[LAK on r2SCAN geometries] Si3Ge (P-4m2) at a substitutional As doping level of 1.5×10²¹/cm³ (12.5% of Ge positions), ordered alloy phase, periodic dopants in the neutral charge state, undoped r2SCAN lattice vectors, spin-orbit effects omitted (remark: not checked against measurements; the sampled k-points may miss some valleys): Fermi level above the conduction band edge = 0.560 eV
[transition-state theory with Eckart tunneling on r2SCAN-D4//ωB97X-D3(BJ)] gas-phase oxidative addition Ir(hfac)(CO) + NH3 → IrH(hfac)(NH2)(CO), hfac: hexafluoroacetylacetonate (remark: the same calculation in ωB97M-V missed its lab check on rates; in ωB97M-V at 300 °C it's limited by collisions, so only an upper bound; overstated, as the saddle lies below the reactants; may be far slower at low pressure; the pair may be trapped as a complex): log10 of the rate constant in cm³ molecule⁻¹ s⁻¹ (100 °C, high-pressure limit) = -9.3, log10 of the rate constant in cm³ molecule⁻¹ s⁻¹ (200 °C, high-pressure limit) = -9.2, log10 of the rate constant in cm³ molecule⁻¹ s⁻¹ (300 °C, high-pressure limit) = -9.2, log10 of the rate constant in cm³ molecule⁻¹ s⁻¹ (400 °C, high-pressure limit) = -9.1
[HSE06-D3(BJ)//r2SCAN+rVV10] (0001) face of 4H-SiC with one fluorine atom bonded to every surface silicon atom, etch step (*C)3SiF + H(g) → Si-H-C, with the radical bridging the two atoms whose bond has parted (H• breaking the Si-C back bond, from the C side), 0.98 nm² supercell (remark: not checked against measurements; on the hexagonally stacked one of this polytype's two terraces): reaction energy (from the separated reactants to the product) = 1.04 eV
[PBE0-D3(BJ)] the gas-phase reaction Ga(OMe)3 + HF → GaF(OMe)2 + MeOH (remark: not checked against measurements): reaction enthalpy at 298 K = -27.8 kJ/mol, reaction entropy at 298 K and 1 bar = 17 J/(mol K)
[r²SCAN] Pd adatom on Pd2Si(10-10) (Fe2P prototype, Pd/Si termination), unreconstructed, termination with the lowest surface energy (remark: not checked against measurements; the crystal distorts easily, so it may depend on the cell): effective formation energy (against the bulk, stoichiometric crystal at 300 °C) = 0.28 eV
[r2SCAN+rVV10] yttrium and tantalum co-doped tetragonal-phase HfO2 (P42/nmc), at 3.12% and 3.12% of cation sites, respectively, fully relaxed, single Hf30YTaO64 SQS: effective coordination number of Y = 7.6, mean bond length of Y = 2.295 Å, effective coordination number of Hf = 6.6, mean bond length of Hf = 2.136 Å, effective coordination number of Ta = 4.9, mean bond length of Ta = 1.961 Å
[LAK ΔSCF on r2SCAN geometries] amorphous InGaZnO4 (a-InGaZnO4), O atom (of a hydroxyl; neighbours Ga at 1.89 Å (which has 4 O), Ga at 1.89 Å (4 O); H at 1.005 Å; 1.0 Å from the defect) at interstitial H (charge +1; as a hydroxyl; nearest metals Ga at 2.4 Å, Zn at 2.6 Å, Ga at 2.6 Å, Ga at 3.1 Å and Zn at 3.1 Å) (remark: a learned potential made the glass; without the cell's charged background, about 0.2 eV higher per unit of positive charge): core-level O 1s binding-energy shift (relative to its element's mean in the defect-free film) = 2.47 eV
[rev-vdW-DF2//r2SCAN+rVV10] CF3 on α-quartz SiO2(0001) with 9.7 geminal silanols per nm², not dissociated, surface concentration 0.70E14 cm-2 (remark: the same calculation in r2SCAN+rVV10 missed its lab check): adsorption energy (negative if bound) = -0.15 eV
[scalar-relativistic r2SCAN] isolated system of one neutral strontium atom and one neutral indium atom, lowest state found, repulsive part of V(R), classical collision of moving In with stationary Sr, lab-frame projectile energy (remark: not checked against measurements): nuclear stopping cross section (at 231 eV) = 597 eV Å², nuclear stopping cross section (at 693 eV) = 1100 eV Å², nuclear stopping cross section (at 2310 eV) = 2050 eV Å², nuclear stopping cross section (at 6931 eV) = 3240 eV Å²
[LAK ΔSCF on r2SCAN geometries] amorphous In-Ga-Zn oxide (In:Ga:Zn = 2:1:1), nearest metal to an H on metal at an O vacancy holding one H (charge -1; with two electrons trapped on metals) (remark: not checked against measurements; a learned potential made the glass; without the cell's charged background, about 0.2 eV higher per unit of positive charge; most sites may ionize in a larger cell; some sites include a lasting rearrangement of the glass; most sites are probably less stable than at charge +1): core-level In 3d binding-energy shift (relative to its element's mean in the defect-free film, mean over 4 sites where that is In) = -0.04 eV, core-level In 3d binding-energy shift (relative to its element's mean in the defect-free film, lowest of 4 sites where that is In) = -0.33 eV, core-level In 3d binding-energy shift (relative to its element's mean in the defect-free film, highest of 4 sites where that is In) = 0.15 eV, core-level Zn 2p binding-energy shift (relative to its element's mean in the defect-free film, mean over 6 sites where that is Zn) = 0.15 eV, core-level Zn 2p binding-energy shift (relative to its element's mean in the defect-free film, lowest of 6 sites where that is Zn) = -0.12 eV, core-level Zn 2p binding-energy shift (relative to its element's mean in the defect-free film, highest of 6 sites where that is Zn) = 0.29 eV
[ωB97X-D3(BJ)] gaseous CH2FCHF2⁻, doublet, in loosely held pieces, anion of: 1,1,2-trifluoroethane (remark: the ion is at best metastable): zero-point energy = 1.224 eV, lowest harmonic wavenumber = 97 cm-1, highest harmonic wavenumber = 3280 cm-1
[PBE0-D3(BJ)//ωB97X-D3(BJ)] CFClBr → CClBr + F (gas phase) (remark: not checked against measurements): bond dissociation energy at 0 K = 4.36 eV
[DD-PBE0] missing oxygen atom in amorphous In-Ga-Zn oxide with In, Ga and Zn in the atomic ratio 2:3:1 (remark: a learned potential made the glass; not checked against measurements; in r2SCAN it would probably ionise first at most sites; a larger cell would probably lower r2SCAN's barrier at most sites): standard deviation over sites of the lowest single-hop barrier (charge 0, the vacancy moves) = 0.45 eV
[vdW-DF2] PCl3 adsorbed on the clean RuAl(110) surface, coverage 1.00 per nm², reacted: split into P (on Al and Ru) and 3 × Cl (on Al and Ru), 3 P-Cl bonds opened (remark: the same calculation in r2SCAN+rVV10 missed its lab check; other products may be lower): reactive adsorption energy from the gas (negative if exothermic) = -4.47 eV
[r2SCAN+rVV10//rev-vdW-DF2] dissociation of SiH3N(C(CH3)(NCH(CH3)2))(CH(CH3)2)* into iPr-amd* and SiH3* on Si-terminated NiSi2(111), iPr-amd: N,N'-diisopropylacetamidinate (remark: not checked against measurements): reaction energy (each species adsorbed separately) = -1.32 eV
[r²SCAN] RhAl (rhodium aluminide) (space group Pm-3m, no. 221), unsupported nanowire of diameter 0.44 nm with its axis along [111], made, 6 atoms per unit cell, composition Al3Rh3 (remark: magnetic here, unlike the bulk, perhaps spuriously): mean change in bond length on relaxing from the ideal cut = -4.0 %, largest distance between nuclei across the wire = 2.3 Å